{"formula": "YMnGe", "sg": "No. 62", "case": "neutral V_Y, 24-atom supercell, elemental reference states", "xc": "HSE06", "remark": "doubtful: it includes the strain energy of another functional's geometry", "formation energy [eV]": 2.8}
{"formula": "Ta₃WSe₈", "sg": "No. 8", "case": "free-standing 2D crystal, layer count 1", "xc": "PET-OMAD-S (machine-learned potential)", "remark": "doubtful: it includes the strain energy of another functional's geometry", "ΔEf [eV atom⁻¹]": -0.8}
{"formula": "Zr₆PdBi₂", "sg": "No. 157", "case": "Cd_Bi, 1 of 6 replaced", "xc": "SevenNet-l3i5 (machine-learned potential)", "ΔE_sub [eV]": 1.0}
{"formula": "TiPd₂", "sg": "No. 139", "case": "Cd_Ti, x_Cd = 20%", "xc": "r²SCAN", "a [Å]": 3.244, "c-axis lattice parameter [Å]": 8.826, "average nearest-neighbor distance at the 14-coordinate dopant site [Å]": 2.940, "relative change in mean atomic volume [%]": 1.706}